| crystal | space group | system | theory | result |
|---|---|---|---|---|
| SbAs | Pnma | (001) surface plane | r2SCAN+rVV10 | surface energy 0.33 J/m² |
| NiPdSi | Pnma | reaction: release_Ni | the RPA on a reaction (on r2SCAN's orbitals) | energy to give off solid Ni by the RPA 0.69 eV per Ni atom |
| Cu2TaO3 | P2/c | - | r2SCAN meta-GGA | density 7.58 g/cm³; energy above competing phases 59 meV/atom; cohesive energy 5.92 eV/atom; states at Fermi level 0.04 per eV per atom |
| MoFe3O6 | R3 | - | r2SCAN+U | net magnetic moment 0.20 μB per atom |
| GaNbTi6 | Amm2 | - | DFT (PBEsol) | density 5.70 g/cm³; energy above competing phases 78 meV/atom; states at Fermi level 1.11 per eV per atom |
| GeTaWS7 | P1 | - | r2SCAN+rVV10 | density 4.98 g/cm³; energy above competing phases 84 meV/atom; cohesive energy 4.93 eV/atom |
| GaCu5O4 | C2 | - | r2SCAN meta-GGA | density 5.55 g/cm³; energy above competing phases 180 meV/atom; cohesive energy 4.10 eV/atom |
| TaSc2FeS6 | P-31m | - | HSE06 hybrid DFT | formation energy -1.53 eV per atom |